First-principles data

- bare Cu(111), P atom (bonded to 4 Cu of the surface) of reacted PCl3 (split into P (on Cu) and 3 × Cl (on Cu)), coverage 1.14 per nm²: r2SCAN+rVV10 (remark: other products may be lower) smallest r(P–Cu) to a substrate atom 2.16 Å, max. P-Cu bond length (adsorbate-substrate) 2.65 Å, height h above the top non-H atom of the adsorbate-free slab 1.6 Å
- uncovered W(110) surface, reaction WF5* → WF4* + F* (further dissociation; following WF6 → WF5* + F*; the grafted W is bonded to four W of the surface), 1.13 nm² cell: r2SCAN+rVV10 (remark: not checked against measurements) activation energy Ea 0.25 eV, barrier for the reverse reaction 0.79 eV
- the reaction Ta(CH2)(CH3)2Cl2* → Ta(CH3)2Cl2* + CH2* on Si-terminated TaSi2(10-12): harmonic transition-state theory on optB88-vdW//rev-vdW-DF2 (remark: the same calculation in rev-vdW-DF2 missed its lab check on barriers; the barrier may be far too high, as the path may not begin at the reactant's lowest pose) log10(kf/s⁻¹) at 200 °C 3.4, log10(kf/s⁻¹) at 300 °C 5.0, log10(kf/s⁻¹) at 400 °C 6.2
- m-HfO2(-111) fluorinated to 18.3 F per nm², reaction Hf(OCH3)2* + 2 F* → Hf vacancy + HfF2(OCH3)2(g) at a top Hf atom (originally bonded to already come out onto the surface, 6.3 Å from its site, and has 6 F), in a rebuilt form of the surface, 1.31 nm² cell: HSE06-D3(BJ)//r2SCAN+rVV10 (remark: not checked against measurements; includes a rearrangement of the surface; the surface has many rebuilt forms, and lower ones may exist; the surface is metastable, as it has a lower form) etch product desorption energy 3.14 eV
- InPd3 (Pm-3m): r²SCAN (remark: not checked against measurements) electron-phonon mass enhancement parameter λ 0.256, transport electron-phonon coupling constant λtr 0.256, logarithmic average phonon frequency ω_log 9.63 meV
- 180° domain boundary on (10-10) in wurtzite Al0.667Gd0.333N, the zigzag inversion boundary IDB*, one random arrangement of 216 sites: r2SCAN+rVV10 monodomain lattice parameter a 3.357 Å, lattice parameter c of a single domain 5.209 Å
- wurtzite gallium mononitride (P63mc), Sn atom occupying a Ga lattice site paired with a Ga-site vacancy, net spin 2 μB at charge 0 and 1 μB at charge -1: r²SCAN (remark: this method missed its lab check) (0/−1) defect level above the top of the valence band 1.02 eV, (0/−1) defect level below the bottom of the conduction band 1.34 eV
- (101) face of α-cristobalite (SiO2) bearing 4.9 single silanols (≡Si–OH) per square nanometre, reaction O-H* + NbF5 → O-NbF4* + HF (first ligand exchange), 1.63 nm² cell: HSE06-D3(BJ)//r2SCAN+rVV10 with a CCSD(T) cluster correction (remark: not checked against measurements) reactant adsorption energy (negative if bound) -1.31 eV, E(separated products) − E(separated reactants) -0.27 eV, relative energy of the adsorbed product state before desorption (separated reactants = 0) -1.17 eV, desorption energy of the gas-phase product 0.90 eV
- a-In-Zn-O (cation ratio In:Zn = 1:3), O atom (bonded to 1 In and 4 Zn; 3.68 Å from the defect) at interstitial H (charge +1; as a hydroxyl; nearest metals Zn at 2.2 Å, Zn at 2.3 Å, In at 2.7 Å, In at 2.8 Å and Zn at 2.9 Å): HSE06 on r2SCAN geometries (remark: such values missed their lab check; a learned potential made the glass) ¹⁷O quadrupole coupling C_Q (eQV_zz/h) -1.97 MHz
- aqueous cleavage of the As-O bond of As(OH)2-OAs(OH)2 (a cluster model of the native oxide of a III-V compound of As) by water, 3 further explicit waters, in pure water, associative path: LC-ωPBE-D3(BJ)/SMD//B3LYP-D4 (remark: this method missed its lab check; no saddle was found, so a constrained structure stands in for it; in ωB97M-V/SMD it lies below a neighboring minimum, so is no barrier from that side) G(TS2) − G(separated reactants) for the As–O bond-breaking step at 25 °C 85.6 kJ/mol
- Ni2Al3 (P-3m1), randomly placed Ni atoms on Al sites, 3.0 per 100 lattice sites, or 5% of the Al sites, atoms at rest, averaged over directions: PBEsol + Kubo-Greenwood (remark: not checked against measurements; over 15% unsure, as the sampled cells differ) residual electrical resistivity 37.8 micro-ohm cm, concentration-normalised residual resistivity of the defects 13 μΩ cm per % of sites
- amorphous In-Ga-Zn oxide (In:Ga:Zn = 1:1:2), O atom (bonded to 1 Ga and 2 Zn; 3.10 Å from the defect) at an O vacancy (charge +2; the missing O was bonded to 1 In, 1 Ga and 2 Zn; nearest metals Zn at 1.7 Å, In at 2.3 Å, Ga at 2.5 Å, Zn at 3.1 Å and Zn at 3.3 Å): r²SCAN (remark: not checked against measurements; a learned potential made the glass; includes a lasting rearrangement of the glass; without the cell's charged background, about 0.2 eV higher per unit of positive charge; with the core hole its sign may differ) ΔEB(O 1s, initial state) with respect to the pristine-film O average -0.41 eV, initial-state ΔBE(O 1s) vs. the same atom without the defect 0.27 eV
- gas-phase reaction Rh(CO)3(NO) → Rh(CO)2(NO) + CO: r2SCAN-D4//PBE0-D3(BJ) (remark: not checked against measurements) bond dissociation enthalpy at 298 K 113.3 kJ/mol
- underdense amorphous InGaZnO4 of density 5.53 g/cm³, Zn atom (bonded to 4 O; 2.97 Å from the defect) at interstitial H (charge -1; as H on metal; nearest metals Zn at 1.6 Å, Ga at 2.0 Å, Zn at 3.0 Å, Zn at 3.1 Å and In at 3.2 Å): r²SCAN (remark: not checked against measurements; a learned potential made the glass; usually not the lowest form at this charge; without the cell's charged background, about 0.2 eV higher per unit of positive charge; with the core hole its sign may differ) ΔEB(Zn 1s, initial state) with respect to the pristine-film Zn average -0.30 eV, initial-state ΔBE(Zn 1s) vs. the same atom without the defect 0.01 eV
- otherwise H-covered Ge(110), reaction SnH4(g) → SnH3* + H* (dissociative adsorption) at two bonded surface atoms (bare Ge and bare Ge), 1.36 nm² cell: r2SCAN+rVV10 (remark: this method missed its lab check on barriers) ΔE‡ (from the adsorbed state) 0.32 eV, transition-state energy relative to the separated reactants -0.16 eV, barrier for the reverse reaction 1.85 eV, max(Ej − Ei) over all states i and later states j of the reaction path 0.32 eV
- porous organosilicate glass (SiCOH) with two methyl groups to three Si (modelled as Si27C18O45H54), one Cl2 molecule, at one cell's lowest site, centred 3.02 Å from the nearest atom of the undisturbed glass, closest contact Cl to O 2.69 Å: r2SCAN on r2SCAN+rVV10 geometries (remark: not checked against measurements; the glass is a bond-switching model; for the intact gas, which may also react with the glass) solution energy E_sol (gas-phase reference, negative = bound) -0.22 eV
- an antiparallel bilayer of PtSe2 sliding from AbC AcB to AbC BaC stacking, under a vertical pressure of 2 GPa, sites lettered from the bottom, anions in capitals: rev-vdW-DF2 (remark: not checked against measurements; sensitive to the choice of valence shells) E_barrier for interlayer sliding 50.60 meV per unit cell, barrier height per unit area along the sliding path 4.238 meV Å⁻², theoretical shear strength for interlayer slip 991 MPa
- trimethyl(pyrrolidino)silane adsorbed on hydroxylated monoclinic ZrO2(-111), with 4.5 bridging OH per nm², coverage 0.75 per nm², intact: RPBE-D3//r2SCAN+rVV10 (remark: not checked against measurements) E_ads (negative for stable adsorption) -1.04 eV
- RhLa2Si3 (P6/mmm), r2SCAN structure: HSE ρ₀λ product along a (constant mean free path approximation) 38.0 ×10⁻¹⁶ Ω m², (ρ₀λ)_c, constant mean free path 24.9 ×10⁻¹⁶ Ω m², resistivity × mean free path (constant MFP, based on direction-averaged conductivity) 32.4 ×10⁻¹⁶ Ω m²
- atomic F adsorbed on TiN(111), with a full layer of F in the places of the next N, coverage 1.08 per nm²: rev-vdW-DF2 (remark: an idealized termination; a bond of the surface opens) closest bonding distance of adsorbate F to surface Ti 2.01 Å
- short-circuited NiAl/KNbO3/NiAl (001) heterostructure with Ni-terminated NiAl and with KNbO3 in the tetragonal P4mm phase, 17 cation planes thick, ending in KO, CsCl-type NiAl strained to fit the film, abrupt single-domain model: LDA on r2SCAN+rVV10 geometries (remark: the same calculation in HSE06 missed its lab check; a band edge is near the Fermi level in r2SCAN+rVV10, so carriers may spill into the film) electron injection barrier at the electrode from which the polarization points away 0.68 eV, electron barrier height for polarization directed toward the interface -0.06 eV, p-type Schottky barrier with polarisation pointing away from the interface 0.84 eV, EF − EV at the interface that the polarisation points towards 1.57 eV
- gas-phase reaction Mo(cyclo[CH2CHCHCHCHCHCH])(CO)2 + B(OH)(OSiH3)2 → MoH(cyclo[CH2CHCHCHCHCHCH])(OB(OSiH3)2)(CO)2, second reactant: a molecular model of boron's hydroxyl; surface modeled: silica: PBE0-D3(BJ)//ωB97X-D3(BJ) (remark: not checked against measurements) activation enthalpy ΔH‡ at 298 K for the singlet pathway from isolated reactants -1.9 kJ/mol
- an O vacancy near the interface of Al2O3 on Ge(001), 3.4 Å into the amorphous Al2O3 from interface 2, the lower (001) face of Ge against Al2O3, at a site bonded to 3 Al, Fermi level at the VBM of Ge, against O2 molecules: HSE (remark: one site in one model; a nearby site is lower; a lower state of another sort isn't counted; includes a wider rearrangement of the stack; not checked against measurements) ΔEf, charge state 0 6.36 eV
- an N vacancy near the interface of Si3N4 on the polar faces of GaN, 5.5 Å into the amorphous Si3N4 from interface 1, the Ga face, (0001), of GaN against Si3N4, at a site bonded to 3 Si: HSE (remark: one site in one model; a metastable level; includes a wider rearrangement of the stack; the defect moves or rebonds away from this site; not converged with the cell's size; this method missed its lab check) Fermi level position above the GaN VBM where the stable charge state changes between 0 and -1 1.70 eV, depth of the (0/-1) level below the GaN conduction band minimum 1.51 eV, trap energy ET − EV for the 0/-1 transition, with respect to the a-Si3N4 valence band 1.33 eV, separation between the amorphous Si3N4 conduction-band edge and the 0/-1 trap level, EC − Et 3.11 eV